Simulation summary

H transfer from adsorbed cyclo[CH2CH2CH2CHCH2CH2CHCH] to the Ir(100) surface to form adsorbed cod, cod: 1,5-cyclooctadiene | optB88-vdW//rev-vdW-DF2 (remark: the same calculation in rev-vdW-DF2 missed its lab check) | activation energy from the adsorbed reactant 0.51 eV